Calculated properties

Pt8NiPd (P4/m), ε_biax = +1.6% in the (001) plane, all other strains zero by HSEsol -> calculated band gap 0.00 eV
Ag2CdSiSe4 (I-42m) by SevenNet-l3i5+D3(BJ) (machine-learned potential) -> formation enthalpy -0.31 eV atom⁻¹
La3Zn2Si (P4/mmm) by PBEsol -> calculated band gap 0.00 eV
Tl2ZnGeS4 (I-42m) by PBEsol (remark: without LO-TO splitting) -> maximum zone-center phonon frequency (no LO-TO splitting) 382 cm-1
NiPdZn10 (C2/m) by PBEsol -> V/N 13.3 A^3/atom
H2Ba2SOI2 (Cm) by vdW-DF2 -> lowest optical-branch frequency at the BZ center (negative for an imaginary mode) 42.87 cm-1
CGeSi4 (Imm2) by r2SCAN -> formation enthalpy 0.25 eV atom⁻¹
PdCd2Au (Fmmm) by PET-MAD-S 1.6 (machine-learned potential) -> ω_max(Γ) of the simulation cell 169.1 cm-1